Computed values

Task: estimate the PBE+D3(BJ) result for a sheet of Sb2SeTe2 (space group R3m) (3 monolayers).
Answer: energy of cleavage 0.52 J/m2